Calculated properties

crystal	symmetry	system	functional	result
Zn5S3Se2	Imm2	(100) surface, 5.8 Å film	N12	ionization energy 5.75 eV
MgV4S8	F-43m	(001) surface, 14.6 Å film	r2SCAN	magnetization M 0.46 Bohr magnetons per atom